* clean ruthenium (0001) versus OH-terminated amorphous SiO2 (4.1 OH/nm²), initial uptake of bis(acetylacetonato)dicarbonylruthenium after the inhibitor (dimethylamino)trimethylsilane (100 Pa; a full layer wherever it stays), at 10 Pa precursor: transition-state theory on r2SCAN+rVV10 (no better than guessing on published processes) (remark: this method missed its lab check on sticking probabilities; first steps on ideal surfaces, not a film's selectivity; one patch of a glass that a learned potential made; the limits are for a further step that takes 1 s or no time; the slab has a lower form; this approach missed its lab check on selectivity; uptake on Ru(0001) is rough; uptake on SiO2 is rough) minimum log10 ratio of the uptake rate on Ru(0001) to that on SiO2 at 150 °C 29.8, minimum log10 ratio of the uptake rate on Ru(0001) to that on SiO2 at 250 °C 24.1, upper bound on log10 of the uptake-rate ratio, Ru(0001) to SiO2, at 150 °C 36.6, upper bound on log10 of the uptake-rate ratio, Ru(0001) to SiO2, at 250 °C 28.1